Fluorine in an interstitial position next to fluorine in an interstitial position in InGaZnO4 (P2/m, #10) (Ga and Zn ordered in rows, charge 0, on the O site with 2 Ga at 1.89 to 1.90 Å and 2 Zn at 1.99 to 2.34 Å, atom: F with 2 Ga at 1.92 to 1.94 Å, 1 Zn at 2.30 Å, 1 F at 2.42 Å and 4 O at 2.43 to 2.47 Å, part of the defect) was studied in PBEsol ΔSCF on r2SCAN geometries (remark: such values missed their lab check, which had only other elements), where its F 1s binding energy minus that of fluorine substituting for oxygen in charge state +1 equals -1.08 eV. a Si DB (back bonds: 2 Ge, 1 Si) near the HfO2/SiO2/Si0.75Ge0.25(001) interface (Si0.75Ge0.25 pseudomorphic to Si) (0.6 Å into the Si0.75Ge0.25 from interface 4, the lower (001) face of Si0.75Ge0.25 against SiO2, total charge +1, reaction: Si-H + H in a bond of the channel → bare Si + H2) was studied in HSE06 (remark: one path at one site in one model; an end point may not be fully relaxed; this method missed its lab check), where its forward barrier height equals 0.77 eV. Within r2SCAN, an O atom (bonded to 2 In and 2 Ga; 3.11 Å from the defect) at an O vacancy holding two H (charge +2; as one H on metal and a hydroxyl; the missing O was bonded to 1 In and 2 Ga; nearest metals In at 2.0 Å, Ga at 2.2 Å, Ga at 2.2 Å, Ga at 3.2 Å and In at 3.3 Å) in amorphous indium-gallium oxide (1:1 In:Ga) (remark: such values missed their lab check; a learned potential made the glass; the structure isn't a minimum in HSE06) is found to have a ¹⁷O quadrupole coupling constant (C_Q) of 3.94 MHz and an EFG asymmetry parameter η of 0.64. Within r2SCAN-D4//ωB97X-D3(BJ), the gas-phase dissociative ionization e⁻ + Si(O)MeCl → SiMeCl⁺ + O + 2 e⁻ (remark: not checked against measurements) is found to have a thermochemical reaction threshold ΔE(0 K) of 14.60 eV. Within rev-vdW-DF2, the reaction Ir(CH3C(O)CHC(CH2)O)(acac)* → Ir(acac)* + CH3C(O)CHC(CH2)O* on Si-terminated IrSi(011) (axes b < a < c) (acac: acetylacetonate) (remark: this method puts whole depositions too far uphill) is found to have a surface reaction energy ΔE, each adsorbate in its own cell of -0.71 eV. Within rev-vdW-DF2//r2SCAN+rVV10, the reaction GeH4(g) + Cl* → GeH3* + HCl(g) (exchange with a surface group; the two bonds swap partners) at a surface Si atom on Si(110)-Cl surface (A = 1.25 nm² per surface cell) (remark: not checked against measurements; includes a rearrangement after desorption; includes the strain of a crowded layer) is found to have a product desorption energy of -2.24 eV. a stack of two oppositely oriented SnS2 monolayers halfway between the AbC AcB and AbC BaC arrangements (anion sites in capitals, lowest plane first, at a biaxial strain of -2%) was studied in optB86b-vdW (remark: not checked against measurements; sensitive to the choice of valence shells), where its energy referenced to the AbC AcB stacking order equals 16.32 meV per unit cell and its vertical separation between the closest atomic planes of neighboring layers equals 3.120 Å. a two-atom system of uncharged Ba and W in free space (lowest state found, head-on (180° c.m. scattering), c.m. energies) was studied in scalar-relativistic CCSD(T) (remark: not checked against measurements), where its apsis of the collision at 300 eV equals 1.015 Å. The reaction [CH3S]* + Mo(CO)6 → [CH3S]Mo(CO)5* + CO at a full inhibitor layer of methanethiol (bound by MeSH → CH3S* + ½ H2; 7.8 per nm²), less one molecule per cell, on clean (110) surface of molybdenum (supercell area 1.54 nm², p_gas = 10 Pa) was studied in transition-state theory on r2SCAN+rVV10 (remark: not checked against measurements; an upper limit; assumes that the by-product leaves freely; from a constrained structure, not a true saddle; the final products' energy is unknown; the top may be a constrained point on the way into the layer; with estimated vibrations), where its log10 of the net turnover frequency in s⁻¹ at 150 °C, neglecting competing reactions equals -9.6, its log10 of the net turnover frequency in s⁻¹ at 250 °C, neglecting competing reactions equals -8.5 and its log10 of the net turnover frequency in s⁻¹ at 350 °C, neglecting competing reactions equals -7.7. solid Al(C4H10O)Cl3 (C4H10O has SMILES CCOCC) (molecular crystal, space group P21/c, 4 formula units per primitive cell) was studied in rev-vdW-DF2, where its density ρ equals 1.449 g/cc, its unique-axis lattice constant equals 11.112 Å and its lowest Γ-point optical phonon wavenumber equals 28 1/cm. Within PBEsol, C on S's site next to interstitial H in 2H-MoS2 (P63/mmc) (2H polytype, at the measured lattice, charge -1, C3v symmetry, local vibrational mode: the highest of 5, mainly a stretch of C-H) is found to have a wave number within the harmonic approximation of 2992 1/cm. An O atom (bonded to 1 In, 1 Ga and 2 Zn; 2.63 Å from the defect) at interstitial H (charge +1; as a hydroxyl; nearest metals Ga at 2.5 Å, In at 2.5 Å, In at 2.6 Å, Ga at 2.7 Å and In at 2.8 Å) in amorphous 4:2:3 indium-gallium-zinc oxide was studied in HSE06 on r2SCAN geometries (remark: such values missed their lab check; a learned potential made the glass), where its ¹⁷O quadrupole coupling constant (C_Q) equals 1.54 MHz. Within HSE06-D3(BJ)//r2SCAN+rVV10, W(CO)6 adsorbed on a full inhibitor layer of aniline (bound by aniline + OH* → C6H6N* + H2O; 4.5 per nm²), less one molecule per cell, on amorphous Al2O3 surface with an OH density of 7.2 nm⁻² (A = 1.11 nm² per cell) (remark: not checked against measurements; one patch of a glass that a learned potential made; the slab has a lower form) is found to have a molecular adsorption energy, E(surface + molecule) − E(surface) − E(molecule) of -0.60 eV. copper replacing one molybdenum atom 2.4 Å beneath the silicon-terminated (10-11) face of hexagonal MoSi2 was studied in rev-vdW-DF2, where its z(Cu) − z(top atoms of clean surface) equals -2.48 Å, its Cu off-centering distance equals 0.22 Å, its Cu–Si nearest-neighbour distance equals 2.51 Å, its Cu–Mo nearest-neighbour distance equals 2.98 Å, its Bader effective charge of Cu equals -0.08 e and its Δr_max (host atoms) equals 0.37 Å. Within r2SCAN, Pd5TlP (P4/mmm) (r2SCAN structure) is found to have an areal ballistic conductance for transport normal to the (001) plane of 0.284 ×10¹⁵ S/m², an areal ballistic conductance for transport normal to the (100) plane of 0.194 ×10¹⁵ S/m², an areal ballistic conductance for transport normal to the (110) plane of 0.210 ×10¹⁵ S/m², an areal ballistic conductance for transport normal to the (101) plane of 0.220 ×10¹⁵ S/m² and an areal ballistic conductance for transport normal to the (111) plane of 0.220 ×10¹⁵ S/m². Within HSE06, nitrogen on the boron site in zincblende BN (lowest-energy structure taken separately for each charge) (remark: not checked against measurements) is found to have a (2+/+) defect level above the top of the valence band of 1.53 eV, a ∂(ε(+2/+1) − E_VBM)/∂P of 9 meV/GPa and a ∂(E_CBM − ε(+2/+1))/∂P of -6 meV/GPa.